Calculated properties

- LaTaNbRu3 (I4/mmm): HSE (remark: doubtful: the cell and its end members may not have kept one structure) ΔE_mix vs. P4/mmm LaNb2Ru3 and P4/mmm LaTa2Ru3 0.228 meV per atom
- ordered LaTa1.5Nb0.5Ru3 (I4mm): BEEF-vdW (remark: doubtful: the cell and its end members may not have kept one structure) ΔE_mix vs. P4/mmm LaNb2Ru3 and P4/mmm LaTa2Ru3 -0.182 meV per atom